Calculated properties

Calculations on monoclinic Hf<sub>0.5</sub>Zr<sub>0.5</sub>O<sub>2</sub> of space group P21/c doped with Al (6.25% of cation sites) and Gd (6.25% of cation sites), compensated by vacancies on 3.12% of O sites (unstressed, disorder represented by a single Hf<sub>14</sub>Zr<sub>14</sub>Al<sub>2</sub>Gd<sub>2</sub>O<sub>62</sub> quasirandom cell) with r2SCAN+rVV10 (remark: not checked against measurements; a more distorted form of the stress-free monoclinic phase is lower) yield a mean optical permittivity of 4.56. Calculations on CH3C(O)CHC(O)CHO adsorbed on Cu(111) with rev-vdW-DF2 yield a shortest bond from adsorbate O to surface Cu of 1.99 Å, a shortest bond from adsorbate C to surface Cu of 2.16 Å, a longest C-C bond length within the adsorbate of 1.51 Å and a longest C-O bond length within the adsorbate of 1.34 Å.